Bi4O3(BO3)2 [P21/c] / DD-RSH-CAM with spin-orbit coupling / computed Eg^dir − Eg (DD-RSH-CAM) 0.00 eV
K₂In₂B₂P₄O₁₆(OH)₂ [P-1, triclinic] / DD-RSH-CAM with spin-orbit coupling / computed Eg^dir − Eg (DD-RSH-CAM) 0.00 eV
thallium indium sulfide TlIn₅S₆ [P2₁/m, monoclinic] / DD-RSH-CAM with spin-orbit coupling / computed Eg^dir − Eg (DD-RSH-CAM) 0.12 eV
Ag₂CdSiTeS₃ [Cm, monoclinic] / DD-RSH-CAM with spin-orbit coupling / computed Eg^dir − Eg (DD-RSH-CAM) 0.20 eV
silver niobium oxide AgNbO₃ [C2/m, monoclinic] / DD-RSH-CAM with spin-orbit coupling / computed Eg^dir − Eg (DD-RSH-CAM) 0.02 eV
cesium yttrium selenide CsYSe₄ [P4/nbm, tetragonal] / DD-RSH-CAM with spin-orbit coupling / computed Eg^dir − Eg (DD-RSH-CAM) 0.65 eV
high-temperature hexagonal BaAl₂O₄ / DD-RSH-CAM with spin-orbit coupling / computed Eg^dir − Eg (DD-RSH-CAM) 0.15 eV
beta-Ga2O3 [C2/m] / DD-RSH-CAM with spin-orbit coupling / computed Eg^dir − Eg (DD-RSH-CAM) 0.00 eV
Zn3InAlO6 [R3m] / DD-RSH-CAM with spin-orbit coupling / computed Eg^dir − Eg (DD-RSH-CAM) 0.00 eV
K₂Ca₂Si₂O₇ [P6₃/mcm, hexagonal] / DD-RSH-CAM / computed Eg^dir − Eg (DD-RSH-CAM) 0.00 eV
In₂TeS₄ [I4/m, tetragonal] / DD-RSH-CAM with spin-orbit coupling / computed Eg^dir − Eg (DD-RSH-CAM) 0.33 eV
geikielite (MgTiO₃) [R-3, rhombohedral] / DD-RSH-CAM / computed Eg^dir − Eg (DD-RSH-CAM) 0.02 eV
zinc beryllium sulfide Zn₄BeS₅ [I-4m2, tetragonal] / DD-RSH-CAM with spin-orbit coupling / computed Eg^dir − Eg (DD-RSH-CAM) 0.00 eV
β-B₂O₃ / DD-RSH-CAM / computed Eg^dir − Eg (DD-RSH-CAM) 0.19 eV
ordered In₀.₇₅Al₀.₂₅Sb [P-43m, cubic] / DD-RSH-CAM with spin-orbit coupling / computed Eg^dir − Eg (DD-RSH-CAM) 0.00 eV
Sr3AlSb3 [Cmce] / DD-RSH-CAM with spin-orbit coupling / computed Eg^dir − Eg (DD-RSH-CAM) 0.00 eV
CaGe₄O₉ [P321, trigonal] / DD-RSH-CAM with spin-orbit coupling / computed Eg^dir − Eg (DD-RSH-CAM) 0.06 eV
silver magnesium aluminum telluride AgMg₂AlTe₄ [I-42m, tetragonal] / DD-RSH-CAM with spin-orbit coupling / computed Eg^dir − Eg (DD-RSH-CAM) 0.00 eV
barium magnesium oxide Ba₂MgO₃ [C2/c, monoclinic] / DD-RSH-CAM with spin-orbit coupling / computed Eg^dir − Eg (DD-RSH-CAM) 0.00 eV
thallium copper tantalum sulfide Tl₃Cu₃Ta₂S₈ [C2, monoclinic] / DD-RSH-CAM with spin-orbit coupling / computed Eg^dir − Eg (DD-RSH-CAM) 0.40 eV
ordered PbZr₀.₄Ti₀.₆O₃ [Pmm2, orthorhombic] / DD-RSH-CAM with spin-orbit coupling / computed Eg^dir − Eg (DD-RSH-CAM) 0.53 eV
Sc₃BO₆ [Cmc2₁, orthorhombic] / DD-RSH-CAM / computed Eg^dir − Eg (DD-RSH-CAM) 0.04 eV
As₂TeSe₂ [C2/m, monoclinic] / DD-RSH-CAM with spin-orbit coupling / computed Eg^dir − Eg (DD-RSH-CAM) 0.15 eV
KSb₂Se₄ [P-1, triclinic] / DD-RSH-CAM with spin-orbit coupling / computed Eg^dir − Eg (DD-RSH-CAM) 0.39 eV